PBE0-D3(BJ)//ωB97X-D3(BJ) predicts that gaseous [LiH]2 (name: lithium hydride dimer) (remark: not checked against measurements; the ion is at best metastable) has an adiabatic electron affinity (the anion is rearranged) of 0.15 eV and an anion vertical detachment energy (the anion is rearranged) of 1.13 eV.
ωB97M-V//ωB97X-D3(BJ) predicts that gaseous CF2ClBr (name: bromochlorodifluoromethane) (remark: not checked against measurements) has an adiabatic electron affinity of 1.02 eV and an anion vertical detachment energy of 3.01 eV.